## Ba$_2$OTe (space group P4/nmm)
r²SCAN+rVV10 results
calculated density: 5.48 g/cc
formation energy ΔE$_{cp}$ relative to the most competing phases: -47 meV/atom
atomisation energy per atom: 4.97 eV atom⁻¹